Task: estimate the HSE06@PBE result for CdZnTe2 in P-4m2.
Answer: calculated direct band gap 1.453 eV

Task: estimate the PBE result for Sn2AlAgK4 in C2/m, #12 (remark: doubtful: the gap is so narrow that the bands may be inverted).
Answer: hole conductivity effective mass (directional harmonic mean) 0.843 m_0

Task: estimate the PBE result for hcp iron (remark: not the ground state; doubtful).
Answer: calculated energy gap 0.0 eV
In experiments on Fe (Im-3m), the band gap is 0 eV (a metal, no gap).

Q: What does PBE0@PBE give for AlGaB2N4 in Amm2?
A: The calculated direct band gap is 5.201 eV.

Task: estimate the MACE-MPA-0 (machine-learned potential) result for Pd6PtFe in P4/mmm, #123.
Answer: average volume per atom 15 Å³/atom

Q: What does PBE0@PBE give for TaYLi4O6 in C2, #5 (+0.8% uniaxial strain along [100])?
A: The calculated direct band gap is 6.594 eV.

Q: What does PBEsol give for In2ClBr in R-3m, #166?
A: The ΔH_f is -0.7 eV/atom.

Task: estimate the Stillinger-Weber (force field) result for Cd4S3Se in P-43m, #215 (-2% uniaxial strain along [110]).
Answer: energy relative to the unstrained structure 3.221 meV per atom and σ (uniaxial, tension positive) -2.027 GPa